When Pd5PtAs (space group P4/mmm) is calculated with DFT (r2SCAN), the ρλ along the worst axis is 12.7 ×10⁻¹⁶ Ω m².
When Ba2Mg4ZnGa3 (space group P-4m2) is calculated with DFT (r2SCAN), the Ba 5d PDOS at EF (states/eV/Ba atom) is 1.12, the Zn 3d PDOS at EF (states/eV/Zn atom) is 0.005, the Ga 4s PDOS at EF (states/eV/Ga atom) is 0.034 and the Ga 4p PDOS at EF (states/eV/Ga atom) is 0.97.
We ran DFT (r2SCAN) on Ca6Si2ON (space group Fm-3m) and found that its closest Ca–N contact distance is 2.35 angstrom, its closest Ca–O contact distance is 2.38 angstrom and its closest Ca–Si contact distance is 3.35 angstrom.
When Zr3TaCo8 (space group R3m) is calculated with DFT (r2SCAN), the average atomic basin volume of zirconium from Bader analysis is 13.4 Å^3, the average atomic basin volume of tantalum from Bader analysis is 15.7 Å^3 and the average atomic basin volume of cobalt from Bader analysis is 13.5 Å^3.
When CrAlP (space group I4mm) is calculated with DFT (r2SCAN), the average electron effective mass is 0.63 m₀.
We ran DFT (r2SCAN) on HfTi2Sn (space group Cmcm) and found that its electric field gradient Vzz at Hf is 8.16 ×10²¹ V/m², its EFG asymmetry parameter η at the Hf site is 0.21, its abs(CQ) for Hf is 665 MHz, its highest ν_NQR(Hf) is 142 MHz, its electric field gradient Vzz at Ti is 4.87 ×10²¹ V/m² and its EFG asymmetry parameter η at the Ti site is 0.46.
When ScMg2Ag3 (space group P4/mmm) is calculated with DFT (r2SCAN), the reflectance dip wavelength is 400 nm and the reflectance at the dip minimum is 50 %.
When Sr2RhO3 (space group Immm) is calculated with r2SCAN shifted to the HSE06 gap, the a-axis refractive index at 589 nm is 2.04, the nb(589 nm) is 1.60 and the index of refraction along c at a wavelength of 589 nm is 2.31.